* symmetric Σ9 (221)[1-10] tilt boundary with P-for-Al substitution in NiAl (CsCl prototype), 1.35 solute atoms/nm²: DFT-PBEsol (remark: not checked against measurements; a lower structure may exist) E_seg at the most stable site vs. the same site type in bulk NiAl (negative if bound) -0.91 eV